Mo(C6H6)2 adsorbed on a full inhibitor layer of acetic acid (bound by AcOH + OH* → C2H3O2* + H2O; 3.4 per nm²), less one molecule per cell, on non-crystalline SiO$_2$ with 4.1 surface OH groups per square nanometer (supercell area 1.45 nm², p$_{gas}$ = 10 Pa) was studied in transition-state theory on r2SCAN+rVV10 (remark: not checked against measurements; a structure isn't fully relaxed; one patch of a glass that a learned potential made; the slab has a lower form; with estimated vibrations), where its log10 θ$_{eq}$ of the intact molecule at 250 °C, neglecting reactions equals -7.8.